Calculated properties

Ti6ZnTe (#200) / r²SCAN / magnetic moment 0.29 μB per atom
BaMgSi (#189) / r²SCAN / magnetic moment 0.00 μB per atom
KCu(CO3)F (Pmc21) / r²SCAN / magnetic moment 0.00 μB per atom
MgTeO3 (P-31m) / GGA-PBE / magnetic moment 0.00 μB per atom
Sr5CaSn3 (Imm2) / GGA-PBE / magnetic moment 0.00 μB per atom
L10 CoNi (#123) / r²SCAN / magnetic moment 1.29 μB per atom; vs experiment: CoNi (Fm-3m): saturation moment per atom 1.2 μB (extrapolated to 0 K and infinite field, magnetic induction)
CaRu2Si2 (#139) / r²SCAN / magnetic moment 0.00 μB per atom
Zr2VIr5B2 (#127) / GGA-PBE / magnetic moment 0.00 μB per atom
Eu2SiSe4 (#4) / r²SCAN (remark: the magnetic order is undecided) / magnetic moment 2.00 μB per atom
KNiRuO4 (#6) / HSE / magnetic moment 0.14 μB per atom
DyCuGe (#186) / GGA-PBE (remark: 4f moments left out) / magnetic moment 0.00 μB per atom
rutile-type YbBr2 / r²SCAN / magnetic moment 0.00 μB per atom
Sr2CrZn2As2O2 (#139) / r²SCAN / magnetic moment 0.00 μB per atom
SrAuAl2Si (#107) / r²SCAN / magnetic moment 0.00 μB per atom
Be7Se4S3 (#146) / HSEsol / magnetic moment 0.00 μB per atom
Ca2TiF6 (#164) / r²SCAN / magnetic moment 0.00 μB per atom
LiPO3 (P212121) / HSE / magnetic moment 0.00 μB per atom
Na2Ni3O6 (#12) / r²SCAN / magnetic moment 0.00 μB per atom
Lu2Hf6O15 (#1) / r2SCANh / magnetic moment 0.00 μB per atom
PdPtBr4 (#2) / r²SCAN / magnetic moment 0.00 μB per atom
BaPbWO5 (#12) / r²SCAN / magnetic moment 0.00 μB per atom
SrPb3Se4 (#221) / r2SCAN+rVV10 / magnetic moment 0.00 μB per atom
KNaSe2 (#194) / r2SCAN+rVV10 / magnetic moment 0.00 μB per atom
HfZr4Sb4 (#63) / r2SCAN+rVV10 / magnetic moment 0.00 μB per atom
Ba5Tl2Pb (#140) / r2SCAN+rVV10 / magnetic moment 0.21 μB per atom
SrBi2O6 (#162) / r²SCAN / magnetic moment 0.00 μB per atom
BiF3 (#148) / GGA-PBE / magnetic moment 0.00 μB per atom
Pb2Fe2O5 (I-4m2) / PBE+U / magnetic moment 0.00 μB per atom
SbOSeCl7 (#1) / r2SCAN+D4 / magnetic moment 0.00 μB per atom
HfZn3 (#221) / r²SCAN / magnetic moment 0.00 μB per atom
Zr2O3 (#62) / GGA-PBE / magnetic moment 0.00 μB per atom
FeO (#2) / r2SCAN+U / magnetic moment 0.05 μB per atom